Calculated properties

LDA gives PtCo4Si10 in C2/m a computed energy gap of 0.0 eV.